Calculated properties

formula & case & method & remark & ionisation energy (mean of both faces) [eV] & electron affinity (mean of both faces) [eV] & calculated band gap (counting any surface states) [eV] \\
\hline
vacuum-separated ZrO2 (001) slab containing 4 cation layers and constructed from the monoclinic structure (space group P21/c) & O → 2 F substitution, 2 per 27 Å² on each side & HSE06 on r2SCAN+rVV10 geometries & not checked against measurements; the k-mesh can miss a band edge & 10.36 & 4.75 & 5.6 \\